Calculated properties

According to RPBE, the (112) surface of Mg2CoCuSb2 (No. 115) has a ΔE_H (RPBE) of -0.54 eV.